DFT results

## Cs3NbF7 [Cm]
r²SCAN results
hole mass along the b-axis: 43 mₑ

## CuZnMnSnSe4 [I-4]
r2SCAN+rVV10 results
basal-plane hole effective mass: 0.46 mₑ
hole mass parallel to the c-axis: 1.1 mₑ

## Y3Re2O10 [C2/m]
r²SCAN results
effective hole mass mh parallel to [101]: 5.1 mₑ
hole mass along the b-axis: 6.5 mₑ
hole mass mh at 6 degrees from [10−1]: 16 mₑ

## AgGa5S8 [P-42m]
r²SCAN results
basal-plane hole effective mass: 0.83 mₑ

## EuAsO2Br [P2_1/m]
r²SCAN results
hole mass along the b-axis: 29 mₑ

## boron diselenide (BSe2) [P2_1/c]
r2SCAN+rVV10 results
hole mass along the b-axis: 1.3 mₑ
effective mass of holes at 3° to the c-axis: 3.2 mₑ
effective mass of holes at 3° to the bc-plane normal: 20 mₑ

## MnBO3 [P-1]
r2SCAN+U results
hole effective mass at 3 degrees from the crystallographic a direction: 0.58 mₑ
effective mass of holes at 5° to the b-axis: 1.4 mₑ
hole mass 3° off the ab-plane normal: 27 mₑ

## Cs5H3I2 [C2/m]
r2SCAN+rVV10 results
hole mass along the b-axis: 3.3 mₑ
effective mass of holes at 10° to the bc-plane normal: 5.4 mₑ
effective mass of holes at 10° to the c-axis: 44 mₑ